* CrIBr₂ (#12): r²SCAN+rVV10 (remark: the magnetic order is undecided) net magnetization 0.8 Bohr magnetons per atom
* Mo₄In₁₄Dy₃S₃₂ (#160): r2SCAN meta-GGA (remark: 4f moments left out; the magnetic order is undecided) net magnetization 0.0 Bohr magnetons per atom